DFT results

We ran r²SCAN on the (110) surface of beta1-Cu3Al in Fm-3m and found that its adsorption energy of H2O by r2SCAN is -0.48 eV. When Ag8In2Sn in #12 is calculated with r²SCAN, the adsorption energy of H2O by r2SCAN is -0.24 eV, the adsorption energy of NH3 by r2SCAN is -0.38 eV and the adsorption energy of H2O less that of NH3 by r2SCAN is 0.142 eV. When the (110) surface of IrV3O9 in C2/c is calculated with r²SCAN, the adsorption energy of H2O by r2SCAN is -1.86 eV, the adsorption energy of NH3 by r2SCAN is -2.61 eV and the adsorption energy of H2O less that of NH3 by r2SCAN is 0.75 eV. We ran r²SCAN on a Lu3Co2Cd(0 0 1) slab in #123 and found that its adsorption energy of H2O by r2SCAN is -0.75 eV, its adsorption energy of NH3 by r2SCAN is -0.88 eV and its adsorption energy of H2O less that of NH3 by r2SCAN is 0.13 eV. When a BaCu3Sb2(0 0 1) slab in #12 is calculated with r²SCAN, the adsorption energy of H2O by r2SCAN is -0.79 eV, the adsorption energy of NH3 by r2SCAN is -0.71 eV and the adsorption energy of H2O less that of NH3 by r2SCAN is -0.082 eV. We ran r²SCAN on a MoRu3(0001) slab in #194 and found that its adsorption energy of H2O by r2SCAN is -0.66 eV, its adsorption energy of NH3 by r2SCAN is -1.03 eV and its adsorption energy of H2O less that of NH3 by r2SCAN is 0.371 eV. We ran r²SCAN on the (111) surface of L12 FeNi3 in Pm-3m and found that its adsorption energy of H2O by r2SCAN is -0.52 eV, its adsorption energy of NH3 by r2SCAN is -0.90 eV and its adsorption energy of H2O less that of NH3 by r2SCAN is 0.373 eV. When a Ni9O10(1 0 -3) slab in #2 is calculated with r²SCAN, the adsorption energy of H2O by r2SCAN is -0.63 eV, the adsorption energy of NH3 by r2SCAN is -0.88 eV and the adsorption energy of H2O less that of NH3 by r2SCAN is 0.259 eV.